DFT results

r2SCAN+rVV10 predicts that the (021) surface of ZrAu3 (Pmmn) has a surface energy σ of 1.48 J/m^2.